Computed values

| Crystal | System | Theory | Remark | sum of the two in-plane components of the infrared intensity per cell [km/mol] |
|---|---|---|---|---|
| hydroxylated α-cristobalite SiO₂(101) (single silanols, 4.9 OH/nm²) | band of the bend of OH bonded to Hf and Si (one mode per cell) at the reacting site after the step Hf-O-H* + Ti(OMe)4 → Hf-O-Ti(OMe)3* + MeOH (earlier: HfCl4 binds at O-H and loses Cl as HCl, then H2O replaces the grafted group's Cl with OH, releasing HCl (three times)), 1.6 nm² cell | DFT-PBEsol | not checked against measurements; the product may have lower forms; rough, from few k-points | 240 |
| clean Si(001)-2×1 | band of the antisymmetric Ge-H stretch of GeH2 bonded to Ge (mixed with the antisymmetric Ge-H stretch of GeH2 bonded to two Ge; one mode per cell) at the reacting site after the step Ge2H6(g) → Ge2H5* + H* (at the two atoms of one dimer (bare Ge and bare Ge)), 2.4 nm² cell | DFT-PBEsol | not checked against measurements; the product may have lower forms; rough, from few k-points | 43 |